Calculated properties

orthorhombic MoCoGe (molybdenum cobalt germanide) (#62) by PBEsol -> energy of formation -0.22 eV/atom
Pd2AlSi (P21/c) by PET-MAD-S 1.6 (machine-learned potential) -> energy of formation -0.67 eV/atom
Hf3Pt (Pm-3n) by PBEsol -> energy of formation -0.55 eV/atom
monoclinic PbCdMg2SeTe3 (#6) by r2SCAN -> energy of formation -0.78 eV/atom
trigonal ZnIrBr6 (zinc iridium bromide) (#143) by LDA (remark: doubtful: it includes the strain energy of another functional's geometry) -> energy of formation -0.75 eV/atom
trigonal Ti2C (titanium carbide) (#164) by TPSS (remark: doubtful: it includes the strain energy of another functional's geometry) -> energy of formation -0.70 eV/atom
tetragonal Au2ZnGa3 intermetallic (#132) by OFR2 (remark: doubtful: it includes the strain energy of another functional's geometry) -> energy of formation -0.20 eV/atom
tetragonal Fe3Co4Si (iron cobalt silicide) (#139) by PET-OMat-S (machine-learned potential) -> energy of formation -0.21 eV/atom
cubic TiCu5 intermetallic (#216) by r2SCAN -> energy of formation -0.02 eV/atom
rhombohedral InGa4As3Bi2 (#160) by PET-OMat-S (machine-learned potential) -> energy of formation -0.11 eV/atom
tetragonal Ba2CaRuSe6 (barium calcium ruthenium selenide) (#87) by PBEsol -> energy of formation -1.12 eV/atom
MgPdBN (P4/nmm) by LDA (remark: doubtful: it includes the strain energy of another functional's geometry) -> energy of formation -0.70 eV/atom